Calculated properties

Zr3Co2Ga3 (P-62m, no. 189) by DFT (PBEsol) → cell volume per atom 16.3 A^3/atom
Au2TeBr6 (R-3, no. 148) by r²SCAN+D3(BJ) → lowest zone-centre optic mode frequency (negative when imaginary) 28.47 cm^-1
RbK2Cu3Sb2 (R-3m, no. 166) by DFT (PBEsol) → Θ_D (elastic) 180.5 K
Mn3FePt4 (P4/mmm) by DFT (PBEsol) (remark: not the ground state; without LO-TO splitting) → highest Γ-point phonon frequency 260 cm^-1
CuSF (C2/m) by r²SCAN+D3(BJ) (remark: doubtful) → density 4.424 g/cc, cell parameter a 4.689 Å, b-axis lattice constant 5.060 Å, c lattice constant 7.303 Å, lattice angle β of the conventional cell 96.74 degrees
Ba4CaTe5 (R-3m, no. 166), under biaxial strain of +1.5% in the (0001) plane by PET-OMat-S (machine-learned potential) → strain energy 2.642 meV atom⁻¹, average of the two in-plane principal stresses (tension taken as positive) 0.663 GPa
MgVCo4Ga2 (P4/mmm, no. 123) by r2SCAN meta-GGA → density of electronic states g(E) within roughly 0.2 eV on either side of the Fermi level 0.590 states/eV per atom, spin polarisation near the Fermi level 54.67 %, maximum local spin moment 0.562 μB
Fe2Ni3Ge (P-3m1, no. 164), external pressure of 3 GPa by DFT (PBEsol) → cell volume per atom 11.0 A^3/atom